DFT results

formula  space group  system  theory  remark  result
beta-Ga$_2$O$_3$  C2/m  C-S pair (C$_{\mathrm{O}}$–S$_{\mathrm{O}}$), charge state 0, at the O site coordinated by 3 Ga at 1.84–1.94 Å  r2SCAN meta-GGA  such values missed their lab check, which had only other elements  initial-state Ga 2p core-level binding-energy shift relative to the perfect crystal, averaged over 2 atoms 2.3 Å from the defect center -0.28 eV; initial-state shift in Ga 2p core-electron binding energy (ΔCEBE) from its perfect-crystal value, for a single atom 2.4 Å from the defect center -0.08 eV; initial-state Ga 2p core-level binding-energy shift relative to the perfect crystal, averaged over 2 atoms 2.6 Å from the defect center 0.40 eV; initial-state shift in Ga 2p core-electron binding energy (ΔCEBE) from its perfect-crystal value, for a single atom 2.7 Å from the defect center 0.41 eV
zinc-blende GaAs  F-43m  Re on Ga's site, charge 0  r2SCAN meta-GGA  such values missed their lab check, which had only other elements; one k-point can split like atoms by about 0.3 eV  initial-state Ga 2p core-level binding-energy shift relative to the perfect crystal, averaged over 11 atoms 4.0 Å from the defect center -0.05 eV
zincblende GaP  -  N-vacancy pair (N$_{\mathrm{P}}$–V$_{\mathrm{P}}$), in the q = -1 charge state  r2SCAN meta-GGA  such values missed their lab check, which had only other elements; one k-point can split like atoms by about 0.3 eV  initial-state shift in Ga 2p core-electron binding energy (ΔCEBE) from its perfect-crystal value, for a single atom 5.7 Å from the defect center -0.41 eV; initial-state shift in P 2p core-electron binding energy (ΔCEBE) from its perfect-crystal value, for a single atom 5.8 Å from the defect center -0.40 eV; initial-state shift in Ga 2p core-electron binding energy (ΔCEBE) from its perfect-crystal value, for a single atom 6.4 Å from the defect center -0.41 eV
wurtzite GaN  P6$_3$mc  P-vacancy pair (P$_{\mathrm{N}}$–V$_{\mathrm{Ga}}$), in the q = -3 charge state  r2SCAN meta-GGA  such values missed their lab check, which had only other elements  initial-state Ga 2p core-level binding-energy shift relative to the perfect crystal, averaged over 3 atoms 2.7 Å from the defect center -1.19 eV; initial-state shift in Ga 2p core-electron binding energy (ΔCEBE) from its perfect-crystal value, for a single atom 3.0 Å from the defect center -1.33 eV; initial-state Ga 2p core-level binding-energy shift relative to the perfect crystal, averaged over 4 atoms 3.2 Å from the defect center -1.37 eV; initial-state shift in Ga 2p core-electron binding energy (ΔCEBE) from its perfect-crystal value, for a single atom 3.5 Å from the defect center -1.34 eV; initial-state shift in Ga 2p core-electron binding energy (ΔCEBE) from its perfect-crystal value, for a single atom 3.6 Å from the defect center -1.34 eV; initial-state Ga 2p core-level binding-energy shift relative to the perfect crystal, averaged over 2 atoms 3.7 Å from the defect center -1.37 eV